Calculated properties

BeZn3S2Se2 (Cmm2) / TASK / mean electron mass: 0.28 m_e
AlBO$_{4}$Zn (I$\bar{4}$) / DFT-r2SCAN / mean electron mass: 0.44 m_e
cadmium magnesium zinc selenide CdMg$_{2}$Zn$_{2}$Se$_{5}$ (R3m) / DFT-r2SCAN / mean electron mass: 0.15 m_e
ordered Ga$_{0.2}$Al$_{0.8}$N (I4/m) / r2SCAN+D4 / mean electron mass: 0.47 m_e